Computed values

a Si vacancy with added 4 H near the interface of SiO2 on 4H-SiC(11-20) (d = 2.3 Å into 4H-SiC from interface 1) was studied in r²SCAN (remark: one site in one model; the defect moves or rebonds away from this site; its rebonding leaves an atom further out short of a bond; not checked against measurements), where its binding energy (positive if bound) relative to 4 free H atoms (Fermi level at the VBM of 4H-SiC) equals 12.82 eV and its binding energy (positive if bound) relative to 4 free H atoms (Fermi level at mid-gap of 4H-SiC) equals 14.86 eV.